First-principles data

- Zr₂Ni₂Rh₄B (I4/mmm, no. 139): r2SCAN interband imaginary permittivity ε″ at 0.5 eV 26, interband imaginary permittivity ε″ at 0.75 eV 19, interband imaginary permittivity ε″ at 1 eV 14, interband imaginary permittivity ε″ at 1.25 eV 23, interband imaginary permittivity ε″ at 1.5 eV 33, interband imaginary permittivity ε″ at 2 eV 27
- ScCo₂As₂ (P4/nmm, no. 129): r2SCAN distance between the nearest cobalt and arsenic atoms 2.25 Å, distance between the nearest scandium and arsenic atoms 3.02 Å
- Y₃IrCu₂Al₃ (P6̄2m, no. 189), iridium-193 Mössbauer spectra: r2SCAN isomer shift (IS) at the Ir site relative to Ir metal 1.10 mm/s
- AuScS₂ (C2/m, no. 12): r2SCAN ΔHf -1.31 eV per atom
- NH₄BC₄N₄ (I4₁/a, no. 88): r²SCAN+rVV10 distance between the nearest hydrogen and nitrogen atoms 1.03 Å, distance between the nearest carbon and nitrogen atoms 1.15 Å, distance between the nearest carbon and boron atoms 1.58 Å
- Rb₂Mg₂BiSb (P4mm, no. 99): r²SCAN+SOC hole-band spin splitting 0.00 meV, spin splitting of the conduction band 0.00 meV, SOC-induced spin-splitting parameter α (conduction band) 0.12 eV Å
- MnIrAsO6 (P-31c): r²SCAN+U K/G 1.85, longitudinal sound velocity 5.57 km/s, shear sound velocity 3.12 km/s, vm 3.47 km/s, TD 469 K, glass limit of κ_lat 1.4 W/(m·K)
- Ni₄CuZn₂ (Immm, no. 71): r2SCAN ΔHf -0.03 eV per atom